Simulation summary

* gaseous GeMe(vinyl)⁻, doublet, anion of: methyl(vinyl)germanium: ωB97X-D3(BJ) shortest Ge-C distance (center to ligand) 1.981 Å, longest Ge-C distance (center to ligand) 2.044 Å, C-Ge-C angle 97 degrees
* gaseous GeMe3(acac), acac: acetylacetonato: PBE0-D3(BJ) shortest Ge-C distance (centre to ligand) 1.932 Å, longest Ge-C distance (centre to ligand) 1.949 Å, shortest Ge-O distance (centre to ligand) 1.851 Å, longest Ge-O distance (centre to ligand) 2.736 Å, intrinsic atomic orbital charge on the central Ge 1.23 e, Bader charge on the central Ge 1.83 e
* gaseous Ge(allyl)Cl3⁻, doublet, anion of: (allyl)trichlorogermane: ωB97X-D3(BJ) shortest Ge-C distance (center to ligand) 1.989 Å, longest Ge-C distance (center to ligand) 3.798 Å, shortest Ge-Cl distance (center to ligand) 2.231 Å, longest Ge-Cl distance (center to ligand) 2.390 Å, smallest Cl-Ge-Cl angle 101 degrees, largest Cl-Ge-Cl angle 153 degrees